DFT results

When intermetallic MgPt2In in Pmm2 is calculated with DFT (r2SCAN), the interband ε2 (3 eV) is 9.3 and the interband ε2 (5 eV) is 6.2.